Calculated properties

formula, space group, system, theory, remark, result
ZnMg2O3, #71, "+1.6% [001] uniaxial strain, lateral dimensions fixed", AM05, -, calculated band-gap energy 2.83 eV
NaLi2AuI4, I-42m, -, WC, -, directional harmonic mean hole mass ⟨1/mh*⟩⁻¹ 1.056 m_e; VRH shear modulus G 2.05 GPa; aggregate Young's modulus Y (VRH) 5.93 GPa; second-order elastic constant C11 21.11 GPa; second-order elastic constant C12 17.05 GPa
Al7NP6, #119, -, HSE06, -, ΔHf -0.72 eV per atom
TaLa2NaS4O2, #1, -, r²SCAN, -, lattice constant a 5.985 Å; lattice constant b 6.595 Å; lattice parameter c 6.700 Å; D_calc 4.960 g cm⁻³; average nearest-neighbor distance ⟨dNN⟩ 2.294 Å
GaAl3AsP3, P3m1, -, GGA-PBEsol, -, lowest Γ-point phonon frequency excluding acoustic modes (imaginary reported as negative) 60.38 cm⁻¹
IrCu3, I4/mmm, -, SOGGA, -, "electronic density of states near the Fermi level (within about 0.2 eV) 0.798 states/eV per atom; mean Fermi speed 2.397 10⁵ m/s; unscreened plasma energy averaged over polarisation directions 3.469 eV; ħω_p,ab 3.834 eV; bare c-axis plasma frequency ωp,c 2.588 eV; directionally averaged resistivity–mean free path product 12.37 10⁻¹⁶ Ω m²"
CaGeO3 perovskite, #62, "-2.25% biaxial strain parallel to (100), zero out-of-plane strain", r²SCAN, without LO-TO splitting, maximum zone-center phonon frequency (no LO-TO splitting) 853 cm⁻¹
ZrY2P3, #139, -, r²SCAN, -, mean atomic volume 21.2 Å³/atom
Nb6CN5, #187, -, GGA-PBEsol, -, mean atomic volume 10.7 Å³/atom
Cu4PdCa, #216, -, r²SCAN, without LO-TO splitting, maximum zone-center phonon frequency (no LO-TO splitting) 287 cm⁻¹
Ti3TaAl2C2, P3m1, -, r²SCAN+D3(BJ)-ATM+SOC, -, electronic density of states near the Fermi level (within about 0.2 eV) 0.331 states/eV per atom
PdTl2Cl3Br, #38, +1.6% [001] uniaxial strain, MACE-MPA-0 (machine-learned potential), -, mean atomic volume 35.1 Å³/atom
AlGaBa2, #160, "(0001) biaxial strain, ε = +3%", GGA-PBEsol, -, lowest Γ-point phonon frequency excluding acoustic modes (imaginary reported as negative) 48.18 cm⁻¹
TlIrNbLi, #216, -, GGA-PBEsol, -, lowest Γ-point phonon frequency excluding acoustic modes (imaginary reported as negative) 148.4 cm⁻¹; double refraction (ne − no) 0.000
CuLuSi, #186, -, GGA-PBEsol, -, ΔHf -0.68 eV per atom
Co4WMoHf6, #139, -, AM05, doubtful: it includes the strain energy of another functional's geometry, ΔHf -0.25 eV per atom
Sn2ZnBeAs4, #82, -, PET-OMat-S+D3(BJ) (machine-learned potential), -, VRH shear modulus G 33.74 GPa; aggregate Young's modulus Y (VRH) 85.77 GPa; second-order elastic constant C11 90.48 GPa; second-order elastic constant C12 49.36 GPa; second-order elastic constant C13 46.88 GPa; second-order elastic constant C33 94.30 GPa
AlRbF4, #123, -, HSE06, -, calculated band-gap energy 9.29 eV
YMgPd6, P4/mmm, -, PET-MAD-S 1.6 (machine-learned potential), -, mean atomic volume 16.2 Å³/atom
LiN3, #12, -, r²SCAN, -, low-frequency dielectric constant 9.1
In2CuAgSe4, #82, P = 4 GPa, PET-MAD-S 1.6 (machine-learned potential), -, lowest Γ-point phonon frequency excluding acoustic modes (imaginary reported as negative) 15.33 cm⁻¹
BiIn2LaTe4, #10, "(001) biaxial strain, ε = +2.4%", r²SCAN, without LO-TO splitting, maximum zone-center phonon frequency (no LO-TO splitting) 127 cm⁻¹
Sc2S, P-3m1, +3.6% uniaxial strain along [1-100], r²SCAN, -, lattice constant a 3.631 Å; lattice parameter c 5.693 Å; D_calc 3.188 g cm⁻³; average nearest-neighbor distance ⟨dNN⟩ 2.565 Å; shortest S–neighbor distance in the first coordination shell 2.565 Å; longest S–neighbour distance in the first coordination sphere 2.584 Å
Zn5Ca3S5Se3, #156, -, GGA-PBEsol, doubtful, mean clamped-ion dielectric constant 5.668; direction-averaged n(0) 2.381